Simulation summary

Task: estimate the GW (G₀W₀@HSE06) result for tetragonal BaO (P42/mnm, no. 136).
Answer: calculated E_g 3.18 eV
As measured, BaO (rocksalt, Fm-3m) has a band gap of 4.0 eV.